## AuSi4Sb2 (C2/m), +1% biaxial strain in the (001) plane
DFT-LDA results
mean density of states in a window of roughly ±0.2 eV centred on EF: 0.376 states/eV per atom
E_strain: 2.166 meV atom⁻¹
average in-plane stress (σxx + σyy)/2 (tensile > 0): 1.583 GPa

## intermetallic Hf₃Ga₅ (No. 47)
WC results
mean density of states in a window of roughly ±0.2 eV centred on EF: 0.476 states/eV per atom

## intermetallic MgMn₂Rh₃ (No. 123)
LAK results
mean density of states in a window of roughly ±0.2 eV centred on EF: 0.948 states/eV per atom
degree of spin polarisation around EF: 59.20 %
largest on-site spin moment: 3.790 μ_B

## Ca₂Zn₂GeSn (No. 187)
SG4 results
mean density of states in a window of roughly ±0.2 eV centred on EF: 0.194 states/eV per atom

## Sc₂AuAl₄Ge₂ (scandium gold aluminum germanide) (No. 139)
DFT (r2SCAN) results
mean density of states in a window of roughly ±0.2 eV centred on EF: 0.358 states/eV per atom

## CoNi3GeSi3 (R3)
DFT (PBEsol) results
mean density of states in a window of roughly ±0.2 eV centred on EF: 0.363 states/eV per atom
arithmetic mean of the Voigt and Reuss shear moduli: 69.58 GPa
VRH Young's modulus: 187.0 GPa
C11: 298.3 GPa
C12: 154.8 GPa
C13: 148.6 GPa

## intermetallic Zr₈W (No. 139), -0.5% biaxial strain in the (001) plane
HSE12 results
mean density of states in a window of roughly ±0.2 eV centred on EF: 1.182 states/eV per atom

## intermetallic Mg₃NbAu₄ (No. 123)
PBEsol+SOC results
mean density of states in a window of roughly ±0.2 eV centred on EF: 0.422 states/eV per atom

## intermetallic Ta₄AlW₅ (No. 123), +2.4% biaxial strain in the (100) plane, other dimensions held
hybrid DFT (HSE06) results
mean density of states in a window of roughly ±0.2 eV centred on EF: 0.605 states/eV per atom
E_strain: 31.53 meV atom⁻¹
average in-plane stress (σxx + σyy)/2 (tensile > 0): 11.97 GPa

## Ca₆Cd₂N (calcium cadmium nitride) (No. 225)
r²SCAN+rVV10 results
remark: doubtful
mean density of states in a window of roughly ±0.2 eV centred on EF: 0.718 states/eV per atom

## Cd₄SSe₂Te (No. 123), at 1.5 GPa
OFR2 results
mean density of states in a window of roughly ±0.2 eV centred on EF: 0.133 states/eV per atom

## HfPtTe₄ (hafnium platinum telluride) (No. 10)
r²SCAN+D3(BJ) results
mean density of states in a window of roughly ±0.2 eV centred on EF: 0.258 states/eV per atom

## ordered ScSe₀.₂S₀.₈ (No. 71)
OFR2 results
mean density of states in a window of roughly ±0.2 eV centred on EF: 0.545 states/eV per atom

## Hf₂NbSe₆ (hafnium niobium selenide) (No. 12), on the lattice of Hf2VSe6
rev-vdW-DF2 results
mean density of states in a window of roughly ±0.2 eV centred on EF: 0.375 states/eV per atom

## IrSi (iridium silicide) (No. 14), +2.4% biaxial strain in the (001) plane
WC results
mean density of states in a window of roughly ±0.2 eV centred on EF: 0.095 states/eV per atom

## WOCl₂ (No. 12), at 6 GPa
hybrid DFT (HSE06) results
mean density of states in a window of roughly ±0.2 eV centred on EF: 0.174 states/eV per atom

## Pt₃S₃TeSe₂ (No. 8), +1.6% biaxial strain in the (001) plane
WC results
mean density of states in a window of roughly ±0.2 eV centred on EF: 0.151 states/eV per atom

## intermetallic Au₅Cu₃ (No. 123)
hybrid DFT (HSE06) results
mean density of states in a window of roughly ±0.2 eV centred on EF: 0.201 states/eV per atom

## NiCuAl2 (Imm2), +3% biaxial strain in the (001) plane
AM05 results
mean density of states in a window of roughly ±0.2 eV centred on EF: 0.398 states/eV per atom
mean Fermi speed: 6.364 10⁵ m/s

## intermetallic Co₅Ni (No. 65), +1.6% uniaxial strain along [100], other dimensions held
DFT-LDA results
mean density of states in a window of roughly ±0.2 eV centred on EF: 1.198 states/eV per atom
degree of spin polarisation around EF: -72.81 %
largest on-site spin moment: 1.624 μ_B

## CoNiAs (cobalt nickel arsenide) (No. 216)
DFT (PBEsol) results
mean density of states in a window of roughly ±0.2 eV centred on EF: 0.784 states/eV per atom
mean Fermi speed: 3.155 10⁵ m/s
arithmetic mean of the Voigt and Reuss shear moduli: 41.31 GPa
VRH Young's modulus: 115.5 GPa
C11: 210.5 GPa
C12: 178.5 GPa

## intermetallic Ta₂W₃Ti₂ (No. 166), on the lattice of Ta2W3Mo2
DFT-LDA results
mean density of states in a window of roughly ±0.2 eV centred on EF: 1.208 states/eV per atom

## intermetallic Ni₂Pd₂Sn₃ (No. 38)
DFT (PBEsol) results
mean density of states in a window of roughly ±0.2 eV centred on EF: 0.501 states/eV per atom
arithmetic mean of the Voigt and Reuss shear moduli: 30.16 GPa
VRH Young's modulus: 83.05 GPa
VRH Poisson's ratio: 0.377
polycrystalline longitudinal sound velocity: 4.035 km s⁻¹
aggregate shear-wave velocity VS: 1.794 km s⁻¹

## TaW₂S₂Se₄ (No. 156), at 4 GPa
rVV10 results
mean density of states in a window of roughly ±0.2 eV centred on EF: 0.336 states/eV per atom

## Ir₂Ni₂Ge₃Si (No. 6)
DFT (r2SCAN) results
mean density of states in a window of roughly ±0.2 eV centred on EF: 0.233 states/eV per atom

## intermetallic Mn₃Ir₄Ga (No. 47), -2.4% biaxial strain in the (001) plane
TASK results
mean density of states in a window of roughly ±0.2 eV centred on EF: 0.601 states/eV per atom
degree of spin polarisation around EF: 38.69 %
largest on-site spin moment: 3.747 μ_B

## TiVGe2Si2 (F222)
optB88-vdW results
mean density of states in a window of roughly ±0.2 eV centred on EF: 0.430 states/eV per atom

## Ti₄SnSiC₂ (No. 187), +0.5% uniaxial strain along [11-20]
r²SCAN+D3(BJ)-ATM results
mean density of states in a window of roughly ±0.2 eV centred on EF: 0.390 states/eV per atom
E_strain: 0.260 meV atom⁻¹
uniaxial stress (tension positive): 1.294 GPa

## Zr6PdSe2 (P-62m)
DFT (r2SCAN) results
mean density of states in a window of roughly ±0.2 eV centred on EF: 0.515 states/eV per atom

## Mg₄PbP₂Bi₂ (No. 123)
DFT (r2SCAN) results
remark: doubtful: the average over energy may be far from the value at the Fermi level itself, and can even change the other way
mean density of states in a window of roughly ±0.2 eV centred on EF: 0.568 states/eV per atom

## PtSi₂ (platinum silicide) (No. 58), on the lattice of PtGe2
DFT (PBEsol) results
mean density of states in a window of roughly ±0.2 eV centred on EF: 0.379 states/eV per atom
arithmetic mean of the Voigt and Reuss shear moduli: 59.95 GPa
VRH Young's modulus: 148.8 GPa
VRH Poisson's ratio: 0.241
polycrystalline longitudinal sound velocity: 4.693 km s⁻¹
aggregate shear-wave velocity VS: 2.741 km s⁻¹

## intermetallic TaPd (No. 129)
DFT-LDA results
mean density of states in a window of roughly ±0.2 eV centred on EF: 0.579 states/eV per atom
mean Fermi speed: 4.365 10⁵ m/s